DFT results

With optB88-vdW//r²SCAN+rVV10, we obtain for the reaction O-H* + GaCl3 → O-GaCl2* + HCl on OH-terminated amorphous HfO2 (6.7 OH nm⁻²) (1.19 nm² cell) (remark: not checked against measurements; one patch of a glass that a learned potential made) an energy of the separated products relative to the separated reactants of -0.75 eV.